Calculated properties

| crystal | system | method | remark | result |
|---|---|---|---|---|
| gaseous AlCl2(iPr-amd) | name: dichloro(N,N'-diisopropylacetamidinato)aluminium | B2GP-PLYP-D3(BJ)//ωB97X-D3(BJ) | not checked against measurements | vertical ionization potential 8.44 eV; adiabatic ionization potential 8.12 eV |
| gaseous ZnMe(SiCl3) | name: methyl(trichlorosilyl)zinc | CCSD(T)//ωB97X-D3(BJ) | not checked against measurements | vertical ionization potential 9.55 eV; adiabatic ionization potential 8.97 eV; adiabatic EA 0.64 eV; VDE of the anion 1.60 eV |
| gaseous W(vtms)(CO)4 | name: tetracarbonyl(vinyltrimethylsilane)tungsten | PBE0-D3(BJ)//ωB97X-D3(BJ) | not checked against measurements | vertical ionization potential 7.51 eV; adiabatic ionization energy (rearranged cation) 7.28 eV; vertical electron affinity 0.57 eV; AEA (anion rearranges) 1.71 eV; vertical electron detachment energy of the rearranged anion 2.38 eV |
| gaseous GeCl2(PMe3) | name: dichloro(trimethylphosphine)germanium | CCSD(T)//ωB97X-D3(BJ) | not checked against measurements | vertical ionization potential 8.44 eV; adiabatic ionization potential 7.81 eV; adiabatic EA 0.59 eV; VDE of the anion 2.27 eV |
| gaseous NbF4(NEtMe) | name: (ethylmethylamido)tetrafluoroniobium | ωB97M-V//ωB97X-D3(BJ) | not checked against measurements | vertical ionization potential 9.94 eV; vertical electron affinity 0.77 eV; adiabatic EA 1.69 eV; VDE of the anion 2.24 eV |
| gaseous Sb(OH)(OiPr)2 | name: hydroxodiisopropoxoantimony | ωB97M-V//ωB97X-D3(BJ) | not checked against measurements | vertical ionization potential 9.55 eV; adiabatic ionization potential 8.92 eV; adiabatic EA 0.37 eV; VDE of the anion 2.10 eV |
| gaseous NiCl2(py) | name: dichloro(pyridine)nickel | r2SCAN-D4//ωB97X-D3(BJ) | not checked against measurements; this method's vertical and adiabatic electronic energies are in an impossible order, so at least one is poor | vertical ionization potential 9.00 eV |
| gaseous VH(vinyl)3 | name: hydridotrivinylvanadium | r2SCAN-D4//ωB97X-D3(BJ) | not checked against measurements | vertical ionization potential 6.80 eV; adiabatic ionization energy (rearranged cation) 4.26 eV; vertical electron affinity 0.56 eV; AEA (anion rearranges) 1.77 eV; vertical electron detachment energy of the rearranged anion 2.27 eV |
| gaseous PhPO3H2 | name: phenylphosphonic acid | CCSD(T)//ωB97X-D3(BJ) | - | vertical ionization potential 9.68 eV |
| gaseous LaH(OiPr)2 | name: hydridodiisopropoxolanthanum | PBE0-D3(BJ)//ωB97X-D3(BJ) | not checked against measurements | vertical ionization potential 7.89 eV; adiabatic ionization energy (rearranged cation) 6.59 eV; vertical electron affinity 0.55 eV; adiabatic EA 0.60 eV; VDE of the anion 0.71 eV |
| gaseous CrO2(NEtMe)2 | name: bis(ethylmethylamido)dioxochromium | B2GP-PLYP-D3(BJ)//ωB97X-D3(BJ) | not checked against measurements; the double hybrid and the other functionals disagree | vertical ionization potential 10.22 eV; adiabatic ionization potential 9.57 eV; vertical electron affinity -0.37 eV; adiabatic EA 0.64 eV |
| gaseous YH(NEtMe)2 | name: bis(ethylmethylamido)hydridoyttrium | ωB97M-V//ωB97X-D3(BJ) | not checked against measurements | vertical ionization potential 7.67 eV; adiabatic ionization energy (rearranged cation) 6.96 eV; vertical electron affinity 0.07 eV; adiabatic EA 0.38 eV; VDE of the anion 0.60 eV |
| gaseous Cu(nacnac)(SMe2) | name: (dimethyl sulfide)(N,N'-dimethyl-2,4-pentanediiminato)copper | PBE0-D3(BJ)//ωB97X-D3(BJ) | not checked against measurements | vertical ionization potential 6.12 eV; adiabatic ionization potential 6.00 eV |
| gaseous Fe(CO)2(NO)2 | name: dicarbonyldinitrosyliron | ωB97M-V//ωB97X-D3(BJ) | not checked against measurements; spin-contaminated | vertical ionization potential 8.04 eV |
| gaseous PMe2(NEtMe) | name: (ethylmethylamino)dimethylphosphine | CCSD(T)//ωB97X-D3(BJ) | not checked against measurements | vertical ionization potential 8.21 eV; adiabatic ionization potential 7.16 eV |
| gaseous Zn(dmp)2 | name: bis(3-dimethylaminopropyl)zinc | PBE0-D3(BJ)//ωB97X-D3(BJ) | not checked against measurements | vertical ionization potential 7.18 eV; adiabatic ionization potential 6.39 eV |
| gaseous Se(OiPr)2 | name: diisopropoxoselenium | PBE0-D3(BJ)//ωB97X-D3(BJ) | not checked against measurements | vertical ionization potential 8.23 eV; adiabatic ionization potential 7.70 eV; adiabatic EA 0.90 eV; VDE of the anion 2.67 eV |
| gaseous Ga(SiMe3)Cl2 | name: dichloro(trimethylsilyl)gallium | CCSD(T)//ωB97X-D3(BJ) | not checked against measurements | vertical ionization potential 9.73 eV; adiabatic ionization potential 8.90 eV; vertical electron affinity 0.29 eV; adiabatic EA 1.19 eV; VDE of the anion 2.24 eV |
| gaseous Mo(C2Me2)(CO)5 | name: (2-butyne)pentacarbonylmolybdenum | r2SCAN-D4//ωB97X-D3(BJ) | not checked against measurements | vertical ionization potential 7.62 eV; adiabatic ionization potential 7.35 eV; adiabatic EA (anion relaxes to weakly associated fragments) 1.12 eV; vertical detachment energy (VDE) of the anion as a loosely bound fragment complex 1.92 eV |
| gaseous CoCp(NCMe) | name: (acetonitrile)(cyclopentadienyl)cobalt | ωB97M-V//ωB97X-D3(BJ) | not checked against measurements; a ground state's spin is unsure | vertical ionization potential 6.97 eV; adiabatic ionization energy (rearranged cation) 5.72 eV |
| gaseous LaCl2(OEt) | name: dichloro(ethoxo)lanthanum | PBE0-D3(BJ)//ωB97X-D3(BJ) | not checked against measurements | vertical ionization potential 9.67 eV; adiabatic ionization potential 9.03 eV; vertical electron affinity 0.98 eV; adiabatic EA 1.04 eV; VDE of the anion 1.19 eV |
| gaseous LaCl2(NHtBu) | name: (tert-butylamido)dichlorolanthanum | B2GP-PLYP-D3(BJ)//ωB97X-D3(BJ) | not checked against measurements | vertical ionization potential 8.59 eV; adiabatic ionization energy (rearranged cation) 7.80 eV; vertical electron affinity 0.87 eV; adiabatic EA 0.98 eV; VDE of the anion 1.07 eV |
| gaseous VO(OEt)3 | name: triethoxooxovanadium | B2GP-PLYP-D3(BJ)//ωB97X-D3(BJ) | not checked against measurements; spin-contaminated | vertical ionization potential 9.95 eV |
| gaseous MgH(NEt2) | name: (diethylamido)hydridomagnesium | r2SCAN-D4//ωB97X-D3(BJ) | not checked against measurements | vertical ionization potential 7.20 eV; adiabatic ionization potential 6.94 eV |
| gaseous ZnCpCl | name: chloro(cyclopentadienyl)zinc | CCSD(T)//ωB97X-D3(BJ) | not checked against measurements | vertical ionization potential 9.18 eV; adiabatic ionization energy (rearranged cation) 8.79 eV; AEA (anion rearranges) 0.51 eV; vertical electron detachment energy of the rearranged anion 2.37 eV |
| gaseous W(CO)5(PMe3) | name: pentacarbonyl(trimethylphosphine)tungsten | r2SCAN-D4//ωB97X-D3(BJ) | not checked against measurements | vertical ionization potential 7.74 eV; adiabatic ionization potential 7.66 eV |
| gaseous Ti(OMe)4(AsH3) | name: (arsine)tetramethoxotitanium | ωB97M-V//ωB97X-D3(BJ) | not checked against measurements | vertical ionization potential 9.64 eV; adiabatic ionization energy (cation is a weakly bound complex of fragments) 7.17 eV; adiabatic EA (anion relaxes to weakly associated fragments) 0.64 eV; vertical detachment energy (VDE) of the anion as a loosely bound fragment complex 1.52 eV |
| gaseous Hf(OMe)4(thf) | name: tetramethoxo(tetrahydrofuran)hafnium | B2GP-PLYP-D3(BJ)//ωB97X-D3(BJ) | not checked against measurements | vertical ionization potential 9.08 eV; adiabatic ionization potential 8.01 eV |
| gaseous GeMe3(OMe) | name: methoxytrimethylgermane | CCSD(T)//ωB97X-D3(BJ) | not checked against measurements | vertical ionization potential 9.56 eV; adiabatic ionization potential 9.09 eV |
| gaseous ZrCl3(NiPr2) | name: trichloro(diisopropylamido)zirconium | r2SCAN-D4//ωB97X-D3(BJ) | not checked against measurements | vertical ionization potential 8.49 eV; adiabatic ionization potential 8.01 eV; vertical electron affinity 0.42 eV; adiabatic EA 0.99 eV; VDE of the anion 1.49 eV |
| gaseous SnCl3(hfac) | name: trichloro(hexafluoroacetylacetonato)tin | PBE0-D3(BJ)//ωB97X-D3(BJ) | not checked against measurements | vertical ionization potential 10.44 eV; adiabatic ionization potential 9.87 eV; vertical electron affinity 2.23 eV; adiabatic EA 2.91 eV; VDE of the anion 3.54 eV |
| gaseous PCl2(hmds) | name: (bis(trimethylsilyl)amino)dichlorophosphine | PBE0-D3(BJ)//ωB97X-D3(BJ) | not checked against measurements | vertical ionization potential 8.82 eV; adiabatic ionization potential 7.95 eV; adiabatic EA 1.17 eV; VDE of the anion 3.38 eV |